Simulation summary

We ran rev-vdW-DF2 on Co(cyclo[CCHCHCHCH])(CO)2 adsorbed on Al/Co-terminated CoAl(110) and found that its maximum C–C bond distance in the adsorbate is 1.46 angstrom, its d(C–H) in the adsorbate is 1.19 angstrom and its d(C–O) in the adsorbate is 1.19 angstrom. We ran r2SCAN+rVV10 on NMe3 adsorbed on bare RuAl(110) (undissociated, 1.00 molecules/nm²) and found that its E_def(surface) is 0.13 eV, its adsorbate deformation energy is 0.08 eV, its E_int between the deformed adsorbate and surface is -1.47 eV and its non-local van der Waals contribution to the adsorption energy is -0.40 eV.